CSi7 (C2/m) / PBEsol (remark: doubtful: a label or description may not fit the structure that was computed) / formation energy: 0.81 eV atom⁻¹
β′-Mg9Si5 / optPBE-vdW / formation energy: -0.14 eV atom⁻¹
Ni-Cu-Sn-Pb compound Ni6Cu2SnPb11 (Pm) / PBEsol / formation energy: 0.10 eV atom⁻¹
La-Sc-Al compound LaScAl2 (P4/mmm) / LDA (remark: doubtful: it includes the strain energy of another functional's geometry) / formation energy: -0.40 eV atom⁻¹